Simulation summary

formula; symmetry; theory; formation energy [eV/atom]
InTl₃La₆; Pmm2, no. 25; PET-OMAD-S (machine-learned potential); -0.44